First-principles data

Compound & System & Functional & Remark & Result \\
\hline
adsorbate-free Pt (111) facet & Cl atom (in Cl3Si; bonded to Si; one of 3 alike) of the adsorbed product of the step SiCl4 → SiCl3* + Cl*, adsorbed at an areal density of 0.94/nm² & RPBE ΔSCF on r2SCAN+rVV10 geometries & its lab check passed, but had no case like this; the program warned about the relaxation's electronic state; the product may have lower forms & Cl 2p3/2 core-level binding energy relative to E$_F$ (calibrated against one experimental peak) 198.71 eV \\
aminated m-HfO$_2$(001) with 3.8 bridging NH$_2$/nm² and 3.8 bridging OH/nm² & Cl atom (bonded to B; accepting an H bond from N; one of 2 alike) of intact adsorbed BCl3, adsorbed at an areal density of 0.95/nm² & r2SCAN ΔSCF on r2SCAN+rVV10 geometries & its lab check passed, but had no case like this; the surface is metastable, as it has a lower form & Cl 2p3/2 core ionization energy (relative to the vacuum level of the surface with no adsorbate, calibrated using one experimental peak) 203.50 eV \\
clean (100) surface of germanium with p(2×2) ordering of buckled dimers & Cl atom (bonded to Mo, and to Ge of the surface; one of 4 alike) of intact adsorbed MoOCl4, adsorbed at an areal density of 0.78/nm² & HSE06 ΔSCF on r2SCAN+rVV10 geometries & its lab check passed, but had no case like this; at best metastable, as a reacted form is lower & Cl 2p3/2 core ionization energy (relative to the vacuum level of the surface with no adsorbate, calibrated using one experimental peak) 203.88 eV \\
bare Cu(100) & Cl atom (bonded to 4 Cu of the surface) of reacted SiCl4 (split into Cl3Si (on Cu) and Cl (on Cu)), coverage 0.99 per nm² & RPBE ΔSCF on r2SCAN+rVV10 geometries & its lab check passed, but had no case like this; other products may be lower & Cl 2p3/2 core-level binding energy relative to E$_F$ (calibrated against one experimental peak) 198.72 eV \\
clean TiN(100) slab & Cl atom (in Cl3Ti; bonded to Ti, and to Ti of the surface; one of 3 alike) of the adsorbed product of the step TiCl4 → TiCl3* + Cl*, adsorbed at an areal density of 0.86/nm² & PBEsol ΔSCF on r2SCAN+rVV10 geometries & its lab check passed, but had no case like this; not fully relaxed in its magnetic state; the product may have lower forms & Cl 2p3/2 core-level binding energy relative to E$_F$ (calibrated against one experimental peak) 199.33 eV \\
OH-terminated amorphous SiO$_2$ (4.1 OH nm⁻²) & Cl atom (in Cl2Sn; bonded to Sn; one of 2 alike) of the adsorbed product of the step O-H* + O-SnCl3* → (O)2SnCl2* + HCl (earlier: SnCl4 binds at O-H and loses Cl as HCl), adsorbed at an areal density of 0.69/nm² & r2SCAN ΔSCF on r2SCAN+rVV10 geometries & its lab check passed, but had no case like this; one small patch, and a learned potential made the glass; the surface is metastable, as it has a lower form; the product may have lower forms & Cl 2p3/2 core ionization energy (relative to the vacuum level of the surface with no adsorbate, calibrated using one experimental peak) 205.65 eV \\
bare β-Ga2O3(010) & Cl atom (bonded to 2 Ga of the surface) of reacted MoO2Cl2 (split into ClMoO2 (on Ga and O) and Cl (on Ga)), coverage 0.73 per nm² & PBEsol ΔSCF on r2SCAN+rVV10 geometries & its lab check passed, but had no case like this; the surface is metastable, as it has a lower form; other products may be lower & Cl 2p3/2 core ionization energy (relative to the vacuum level of the surface with no adsorbate, calibrated using one experimental peak) 205.29 eV \\
hydroxylated (0001) slab of wurtzite ZnO (bridging OH: 5.6 nm⁻²) & Cl atom (in ClHOSn; bonded to Sn) of the adsorbed product of the step O-SnCl3* + H2O → O-SnCl2(OH)* + HCl (earlier: SnCl4 binds at O-H and loses Cl as HCl), adsorbed at an areal density of 0.92/nm² & PBEsol ΔSCF on r2SCAN+rVV10 geometries & its lab check passed, but had no case like this; the slab has an unscreened polarization field; the slab's own field lowers the top's lines by roughly 0.2 eV against the substrate's; the product may have lower forms; less sure, as electrons probably drifted into a level that the hole pulls down & Cl 2p3/2 core ionization energy (relative to the vacuum level of the surface with no adsorbate, calibrated using one experimental peak) 202.24 eV \\
bare h-La$_2$O$_3$(0001) & Cl atom (in Cl4Si2; bonded to Si; one of 2 alike) of reacted Si2Cl6 (split into Cl4Si2 (on La and O) and 2 × Cl (on La)), adsorbed at an areal density of 0.83/nm² & HSE06 ΔSCF on r2SCAN+rVV10 geometries & its lab check passed, but had no case like this; other products may be lower; a little less sure, as it converged slowly & Cl 2p3/2 core ionization energy (relative to the vacuum level of the surface with no adsorbate, calibrated using one experimental peak) 204.24 eV \\
hydroxylated monoclinic ZrO2(-111), with 4.5 bridging OH per nm² & Cl atom (in Cl4Ta; bonded to Ta; accepting an H bond from O) of the adsorbed product of the step O-H* + TaCl5 → O-TaCl4* + HCl, coverage 0.75 per nm² & HSE06 ΔSCF on r2SCAN+rVV10 geometries & its lab check passed, but had no case like this; the product may have lower forms & Cl 2p3/2 core ionization energy (relative to the vacuum level of the surface with no adsorbate, calibrated using one experimental peak) 203.59 eV \\
OH-terminated amorphous Ta$_2$O$_5$ (4.7 OH nm⁻²) & Cl atom (bonded to Mo; accepting an H bond from O; Cl-Mo 2.42 Å) of intact adsorbed MoO2Cl2, adsorbed at an areal density of 0.79/nm² & HSE06 ΔSCF on r2SCAN+rVV10 geometries & its lab check passed, but had no case like this; one small patch, and a learned potential made the glass; the surface is metastable, as it has a lower form & Cl 2p3/2 core ionization energy (relative to the vacuum level of the surface with no adsorbate, calibrated using one experimental peak) 202.89 eV \\
bare AlN(10-10) & Cl atom (in Cl4Ta; bonded to Ta, and to Al of the surface; one of 3 alike) of reacted TaCl5 (split into Cl4Ta (on Al and N) and Cl (on Al)), coverage 1.08 per nm² & r2SCAN ΔSCF on r2SCAN+rVV10 geometries & its lab check passed, but had no case like this; other products may be lower & Cl 2p3/2 core ionization energy (relative to the vacuum level of the surface with no adsorbate, calibrated using one experimental peak) 204.58 eV \\
bare θ-TaN(0001), ending in Ta & Cl atom (bonded to 3 Ta of the surface; one of 3 alike) of reacted MoCl5 (split into Cl2Mo (on Ta) and 3 × Cl (on Ta)), adsorbed at an areal density of 1.12/nm² & r2SCAN ΔSCF on r2SCAN+rVV10 geometries & its lab check passed, but had no case like this; the surface is metastable, as it has a lower form; other products may be lower & Cl 2p3/2 core-level binding energy relative to E$_F$ (calibrated against one experimental peak) 200.10 eV \\
Ru(0001) with a quarter monolayer of atomic oxygen adsorbed at hcp hollows in a (2×2) arrangement & Cl atom (in Cl4W; bonded to W, and to Ru of the surface) of reacted WCl6 (split into Cl4W (on O and Ru) and 2 × Cl (on Ru)), adsorbed at an areal density of 0.99/nm² & r2SCAN ΔSCF on r2SCAN+rVV10 geometries & its lab check passed, but had no case like this; other products may be lower & Cl 2p3/2 core-level binding energy relative to E$_F$ (calibrated against one experimental peak) 199.06 eV \\
clean In$_{0.5}$Ga$_{0.5}$As(110) slab & Cl atom (bonded to Mo) of intact adsorbed MoO2Cl2, adsorbed at an areal density of 0.69/nm² & r2SCAN ΔSCF on r2SCAN+rVV10 geometries & its lab check passed, but had no case like this; the alloy is an ordered stand-in; less sure, as electrons probably drifted into a level that the hole pulls down & Cl 2p3/2 core ionization energy (relative to the vacuum level of the surface with no adsorbate, calibrated using one experimental peak) 203.49 eV \\
clean (100) surface of silicon with p(2×2) ordering of buckled dimers & Cl atom (bonded to Mo, and to Si of the surface; one of 4 alike) of intact adsorbed MoCl5, adsorbed at an areal density of 0.85/nm² & r2SCAN ΔSCF on r2SCAN+rVV10 geometries & its lab check passed, but had no case like this; may be in another magnetic state; at best metastable, as a reacted form is lower; less sure, as electrons probably drifted into a level that the hole pulls down & Cl 2p3/2 core ionization energy (relative to the vacuum level of the surface with no adsorbate, calibrated using one experimental peak) 205.07 eV \\